Calculated properties

monoclinic W2MoTiSi5 (Cm, monoclinic) by DFT (r2SCAN) → ⟨dNN⟩ (Ti site, 10-fold coordination) 2.677 Å
W3TiSi5 (Cm) by DFT (r2SCAN) → ⟨dNN⟩ (Ti site, 10-fold coordination) 2.679 Å